{"compound": "rhombohedral lanthanum aluminate", "system": "neutral aluminum vacancy, 40-atom cell", "method": "PBEsol", "M_tot per cell [μB]": 2.999, "largest local spin magnetic moment μ_spin [μB]": 0.203}
{"compound": "double perovskite barium yttrium ruthenate", "system": "calcium replacing yttrium, 1 in 4", "method": "PBEsol", "remark": "doubtful: the moment doesn't fit the electron count, so bands are partly filled on this k-mesh", "M_tot per cell [μB]": 8.028, "largest local spin magnetic moment μ_spin [μB]": 1.571}
{"compound": "magnesium oxide", "space_group": "Fm-3m", "system": "bismuth replacing magnesium, 12.5% Bi", "method": "HSE06", "remark": "doubtful", "M_tot per cell [μB]": 0.111, "largest local spin magnetic moment μ_spin [μB]": 0.033}
{"compound": "Mn2SeTe", "space_group": "Cm", "system": "neutral tellurium vacancy, 32-atom cell", "method": "r2SCAN+rVV10", "M_tot per cell [μB]": 0.000, "largest local spin magnetic moment μ_spin [μB]": 4.341}
{"compound": "Sn2S3Se", "space_group": "P3m1", "system": "As substituting for S (site 3 of 3), 1 in 12", "method": "PBE+D3(BJ)", "remark": "doubtful", "M_tot per cell [μB]": 0.107, "largest local spin magnetic moment μ_spin [μB]": 0.023}
{"compound": "Cd2HgS3", "space_group": "Cm", "system": "antimony replacing sulfur (next to 2 Cd and 2 Hg), 1 in 15", "method": "PBE", "remark": "doubtful", "M_tot per cell [μB]": 0.001, "largest local spin magnetic moment μ_spin [μB]": 0.000}
{"compound": "LaYTa2O8", "space_group": "P2", "system": "tungsten replacing tantalum (site 1 of 2), 1 in 4", "method": "PBEsol", "M_tot per cell [μB]": 1, "largest local spin magnetic moment μ_spin [μB]": 0.673}
{"compound": "boron phosphide", "space_group": "Imm2", "system": "neutral boron vacancy, under -1.2% of biaxial strain in the (110) plane, 32-atom cell", "method": "PBE+D3(BJ)", "remark": "doubtful: the moment doesn't fit the electron count, so bands are partly filled on this k-mesh", "M_tot per cell [μB]": 1.566, "largest local spin magnetic moment μ_spin [μB]": 0.156}
{"compound": "lithium calcium silicate", "space_group": "I-42m", "system": "neutral calcium-on-lithium antisite, 32-atom cell", "method": "rSCAN", "M_tot per cell [μB]": 1, "largest local spin magnetic moment μ_spin [μB]": 0.217}
{"compound": "calcium nitride hydride", "space_group": "P-3m1", "system": "neutral hydrogen vacancy, 36-atom cell", "method": "PBE", "M_tot per cell [μB]": 1, "largest local spin magnetic moment μ_spin [μB]": 0.038}
{"compound": "Mg2SSe", "space_group": "R-3m", "system": "arsenic replacing sulfur, 1 in 8", "method": "PBE+D3", "M_tot per cell [μB]": 0.998, "largest local spin magnetic moment μ_spin [μB]": 0.591}
{"compound": "α-quartz silica", "system": "nitrogen replacing oxygen, 1 in 18", "method": "PBEsol", "M_tot per cell [μB]": 1, "largest local spin magnetic moment μ_spin [μB]": 0.535}